Computed values

non-crystalline InGaZnO4, Zn atom (bonded to 4 O; 2.19 Å from the defect) at an O vacancy (charge 0; the missing O was bonded to 1 In and 3 Zn; nearest metals In at 1.6 Å, Zn at 1.8 Å, Zn at 2.2 Å, Zn at 2.6 Å and In at 3.2 Å)
functional: LAK on r²SCAN geometries
remark: such values missed their lab check; a learned potential made the glass
quadrupole coupling C_Q of ⁶⁷Zn: 36.5 MHz